DFT results

At the r2SCAN level, vanadium at the chromium position in tetragonal CrMn<sub>2</sub>Ni in P4/mmm, no. 123 (1 in 8) (remark: doubtful: it includes the strain energy of another functional's geometry) shows a substitution energy of -0.9 eV. According to r2SCAN, gold at the cadmium position (AuCd) in orthorhombic Cd<sub>2</sub>GeAs<sub>4</sub> in Pnma, no. 62 (1 in 8) has a substitution energy of 0.7 eV. According to TM, niobium at the titanium position (NbTi) in cubic Ti<sub>2</sub>WAl in Fm-3m, no. 225 (1 in 16) (remark: doubtful: it includes the strain energy of another functional's geometry) has a substitution energy of 0.2 eV. According to r2SCAN, N substituting for O in Ra2ScPtO6 in Fm-3m (1 in 24) has a substitution energy of 4.2 eV. According to PBEsol+D3(BJ), carbon at the oxygen position (CO) in rhombohedral cadmium metastannate (1 in 24) (remark: doubtful: it includes the strain energy of another functional's geometry) has a substitution energy of 7.8 eV. At the HSE06 level, cobalt at the mercury position (CoHg) in orthorhombic mercuric oxide (1 in 16) (remark: doubtful: it includes the strain energy of another functional's geometry) shows a substitution energy of -1.5 eV. According to r²SCAN+SOC, copper at the silver position (CuAg) in orthorhombic CaAg<sub>2</sub>In<sub>5</sub> in Immm, no. 71 (1 in 6) (remark: doubtful: it includes the strain energy of another functional's geometry) has a substitution energy of 0.1 eV. According to SevenNet-l3i5 (machine-learned potential), vanadium at the aluminum position (6-fold site) in δ-Pd<sub>2</sub>Al<sub>3</sub> (1 in 18) has a substitution energy of 1.8 eV. According to PET-OMAD-S (machine-learned potential), arsenic at the nitrogen position (AsN) (3-fold site) in hexagonal ditungsten trinitride (1 in 24) (remark: doubtful: it includes the strain energy of another functional's geometry) has a substitution energy of -0.2 eV. At the r2SCAN level, cadmium at the antimony position (CdSb) (5-fold site) in orthorhombic Sr<sub>2</sub>Ir<sub>4</sub>SnSb<sub>3</sub> in C222, no. 21 (1 in 9) shows a substitution energy of 1.5 eV. According to LDA, tin at the gallium position (SnGa) in monoclinic CsGaS<sub>3</sub> in P2<sub>1</sub>/c, no. 14 (1 in 8) (remark: doubtful: it includes the strain energy of another functional's geometry) has a substitution energy of 2.0 eV. According to HSE06, chlorine at the iodine position (ClI) in hexagonal TlBr<sub>2</sub>I in P6<sub>3</sub>/mmc, no. 194 (1 in 8) (remark: doubtful: it includes the strain energy of another functional's geometry) has a substitution energy of 0.7 eV. According to PET-OMAD-S (machine-learned potential), bismuth at the germanium position (BiGe) in cubic SnPtGe in F-43m, no. 216 (1 in 8) has a substitution energy of 0.5 eV. According to HSE06, aluminum at the zinc position (AlZn) in monoclinic Pd<sub>7</sub>ZnSb<sub>2</sub>As<sub>2</sub> in C2/m, no. 12 (1 in 4) has a substitution energy of -1.4 eV. At the vdW-DF-C09 level, aluminum at the cadmium position (AlCd) in tetragonal Cs<sub>2</sub>Cd<sub>2</sub>AsBi in P4mm, no. 99 (1 in 8) (remark: doubtful: it includes the strain energy of another functional's geometry) shows a substitution energy of 0.2 eV. At the r2SCAN level, zinc at the lithium position (ZnLi) (next to 1 As, 3 Li and 2 Sb) in orthorhombic Cs<sub>2</sub>Li<sub>4</sub>AsSb in Pmm2, no. 25 (1 in 16) shows a substitution energy of 1.3 eV.